DFT (PBE) predicts that LaHf3N5 in No. 63 has a magnetic moment per atom of 0.00 μB/atom. r2SCAN meta-GGA predicts that Li2Mg4GeAs2 in No. 164 has a mean atomic volume of 20.4 Å³ per atom. DFT (PBE) predicts that layered caesium antimony iodide has a magnetic moment per atom of 0.00 μB/atom. HSE06 hybrid DFT predicts that rock-salt magnesium sulphide in No. 225 has a theoretical E_gap of 3.82 eV. r2SCAN meta-GGA gives Lu2ReO5 in No. 87 a mean atomic volume of 12.5 Å³ per atom. HSE06 hybrid DFT predicts that Hg2PtF6 in No. 148 has a theoretical minimum vertical gap between the valence and conduction bands of 4.29 eV, a ρ of 6.92 g cm⁻³ and an energy relative to competing phases of 19 meV/atom. r2SCAN meta-GGA predicts that Ga2ReO6 in No. 136 has a largest altermagnetic splitting between spin-up and spin-down bands of 0.26 eV, an average altermagnetic spin splitting of 0.055 eV and an altermagnetic (AM) stabilisation energy ΔE = min(E_non-AM) − min(E_AM) of 16.8 meV per magnetic atom. r²SCAN+rVV10 gives LiBi2SbO6 in No. 146 a ρ of 8.24 g cm⁻³, an energy relative to competing phases of 30 meV/atom and an energy of cohesion of 4.27 eV per atom. r2SCAN meta-GGA gives Co2OCl2 in No. 70 a formation energy of -0.96 eV per atom. DFT (PBE) gives Pb3IF5 in No. 187 a formation energy of -2.00 eV per atom. r²SCAN+rVV10 gives CuSi2O5 in Cmc21 a mean atomic volume of 12.9 Å³ per atom. r2SCAN meta-GGA predicts that Ag3RuO4 in No. 2 has a theoretical E_gap of 0.13 eV.